DFT results

When rock-salt lead polonide is calculated with r²SCAN, the bulk modulus B is 39 GPa.